rev-vdW-DF2 run on the reaction NiCl2* → NiCl* + Cl* on Si-terminated NiSi2(111) precovered with 8.7 Cl per nm², 1.15 nm² cell (remark: this method missed its lab check on clean surfaces' barriers; the surface itself rearranges; the layer rearranges into a higher form than its reference, and a lower one may exist; the saddle has no imaginary mode on a rigid slab) finished: Ea,rev (from separately adsorbed products) = 0.96 eV